{"formula": "an O vacancy with added 2 F near the interface of amorphous HfO2 on amorphous In3GaZn2O8", "case": "0.5 Å into the amorphous In3GaZn2O8 from interface 1", "xc": "HSE06", "remark": "one site in one model; not checked against measurements", "binding energy, positive = bound, referenced to 2 separate F interstitial atoms 5.4 Å into the amorphous In3GaZn2O8, at E_F = E_C(a-In3GaZn2O8) [eV]": 3.98}